When V_O + 2 F near the m-HfO₂(001)/a-SiO₂ interface (distance to interface 1 = 1.5 Å, in m-HfO₂) is calculated with r2SCAN (remark: one site in one model; not checked against measurements), the binding energy (positive if bound) relative to 2 separate atoms of interstitial F 3.4 Å into the monoclinic HfO2 (Fermi level at the CBM of monoclinic HfO2) is 2.69 eV.